ZrNiAl (P-62m, No. 189); DFT (r2SCAN); bulk elastic modulus: 148 GPa
cubic Fe (111)/orthorhombic SrZnO2 (001) interface; r²SCAN+rVV10 (remark: this method failed a lab check: work of separation); ideal work of separation: 1.83 J m-2
La2SnSe (I4_1/amd, No. 141); r²SCAN+rVV10; volume per atom: 32 Å³/atom
Fm-3m Pt(100) on Pnnm PtO2(110); r²SCAN+rVV10; shortest nearest-neighbour distance across the interface: 1.98 Å; interface dipole (ID): -1.35 eV
hexagonal TiSe (10-10)/cubic NbN (100) interface; r²SCAN+rVV10; ideal work of separation: 1.19 J m-2; shortest nearest-neighbour distance across the interface: 1.93 Å; contact potential difference V_CPD: 1.11 eV
rhombohedral MgPdF6 (01-12) with an orthorhombic W2C (010) overlayer; r²SCAN+rVV10 with HSE06 band edges (remark: this method failed a lab check: a barrier's change between two metals on one substrate); Φ_Bn: 1.08 eV; Φ_Bp: 3.16 eV
tetragonal BaO2 (001)/monoclinic BiVO4 (010) interface; r²SCAN+rVV10; ideal work of separation: 0.662 J m-2; shortest nearest-neighbour distance across the interface: 2.79 Å; interface dipole (ID): -0.810 eV
GaAs0.875Sb0.125/GaAs, (001) orientation, at the in-plane lattice constant of GaAs0.875Sb0.125; HSE06+SOC; conduction band offset of GaAs with respect to GaAs0.875Sb0.125: 0.0496 eV; valence band offset of GaAs0.875Sb0.125 with respect to GaAs: 0.121 eV; computed E_g(GaAs0.875Sb0.125): 0.993 eV; computed E_g(GaAs): 1.16 eV